Calculated properties

GGA-PBEsol run on GeSi₂O₆ (C2), Ga-for-Si substitution, 25% Ga substitution finished: total magnetic moment per cell = 1 Bohr magnetons, maximum spin magnetic moment on a single atom = 0.143 Bohr magnetons
PET-OMat-S (machine-learned potential) run on In3AlB2P3Sb3 (P31m) finished: atomic volume = 24.1 Å³/atom
B3LYP run on BaSrAu4O8 (I-4) finished: theoretical energy band gap = 3.30 eV
GGA-PBEsol run on rutile-type RuO₂, (001) surface plane, 6.2 Å thick layer finished: average DOS within approximately ±0.2 eV of the Fermi level = 0.606 states/eV per atom
GGA-PBEsol run on Na₃P₂NO₆ (Imm2) finished: relative permittivity ε_r (electronic contribution, averaged over directions) = 2.870, isotropically averaged refractive index n(λ → ∞) = 1.694
r2SCAN+D4 run on In₄Ga₂Se₅S (Cm), 2D form, 2L (remark: doubtful) finished: ionisation energy = 5.81 eV
MACE-MPA-0 (machine-learned potential) run on IrPd₃ (Pm3̄m) finished: G_VRH = 78.61 GPa, E_Hill = 208.9 GPa, maximum phonon frequency at Γ (simulation cell) = 199.7 cm⁻¹, ΔE_mix vs. Fm3̄m Pd and Fm3̄m Ir = 150.3 meV/atom, ν (Hill average) = 0.328, longitudinal wave speed c_L in a polycrystal = 4.654 km/s
GGA-PBE run on SnGeTe4, sheet finished: ΔH_f = 0.03 eV per atom